Simulation summary

| Formula | Space group | System | Method | Theoretical Eg [eV] |
|---|---|---|---|---|
| Ba2ScO3 | Immm | -0.75% uniaxial strain along [001] | r²SCAN+SOC | 0.00 |